Computed values

methylated a-SiO$_2$ representing SiOCH, with surface densities of 2.8 nm⁻² for Si-CH$_3$ and 1.4 nm⁻² for OH, reaction O-H* + Ge2H6 → O-GeH3* + GeH4, 1.45 nm² cell, gas at 10 Pa
functional: transition-state theory on r²SCAN+rVV10
remark: this method missed its lab check on sticking probabilities; one patch of a glass that a learned potential made; the slab may have a lower form; with estimated vibrations
log10 of the net rate per site in s⁻¹ at 150 °C, ignoring competing reactions: -19.4
log10 of the net rate per site in s⁻¹ at 250 °C, ignoring competing reactions: -15.6
log10 of the net rate per site in s⁻¹ at 350 °C, ignoring competing reactions: -13.0
log10 of the net rate per site in s⁻¹ at 450 °C, ignoring competing reactions: -11.1